According to r²SCAN+rVV10, rhombohedral Pt3TeS8 [R-3m, No. 166] has an electron effective mass m_n* (density of states) of 0.97 m0, a N_c at 300 K of 2.4e+19 per cm³, an energy separation to the next conduction band of 0.06 eV, a m_h* of 3.0 m0, a hole density-of-states effective mass of 11 m0 and a N_V (300 K) of 9.6e+20 per cm³.
At the r²SCAN+rVV10 level, ZrHI3 [Ima2] shows a m_e* of 2.00 m0.
According to DFT-r2SCAN, tetragonal ZrMn2Ge2 [I4/mmm, No. 139] has a plasma energy ħω_p of 4.02 eV, a v_F,rms of 4.56 ×10⁵ m/s, a ρ·λ of 15.1 ×10⁻¹⁶ Ω m², a lowest Drude plasma frequency of 3.72 eV, a largest intraband plasma frequency of 4.57 eV and a product of resistivity and electron mean free path along the most favourable axis of 13.2 ×10⁻¹⁶ Ω m².
According to r²SCAN+U+rVV10, Na3MoBr8 [C222] has a J_s of 0.033 T and a spin polarization at the Fermi level of 96 %.
At the DFT-r2SCAN level, Y5Ir4In [P4/mmm] shows an average interband ε₂ between 800 and 2500 nm of 48.
According to DFT-r2SCAN, monoclinic Pd4Cu5As [C2/m, No. 12] has an unscreened plasma energy of the conduction electrons of 4.72 eV, an unscreened plasma energy (minimum over polarisation directions) of 3.56 eV, a −ε′/ε″ (633 nm) of 0.49, an absorptance averaged over the solar spectrum in the opaque limit of 35 %, a visible transmittance T_vis at a film thickness of 10 nm of 27 % and a hyperbolic spectral bandwidth Δ(ħω) of 0.00 eV.
According to DFT-r2SCAN, ScSi2 [Cmcm] has an ε′(633 nm) of -0.73 and an imaginary part of the dielectric function at 633 nm of 21.
According to DFT-HSE06, C18H26N2O10P2 [P-1] has a computed bandgap of 4.66 eV.